We ran rev-vdW-DF2 on an ordered monolayer of the phosphonic acid C12H27O3P (R-PO(OH)2 → RPO3* + H2, R = dodecyl) on clean Co(0001) (4.76 molecules/nm², 1 per cell) (remark: not checked against measurements; uncertain by about 0.2 μB) and found that its adsorption-induced change in the spin magnetic moment of the ferromagnetic slab is 0.7 μB per molecule.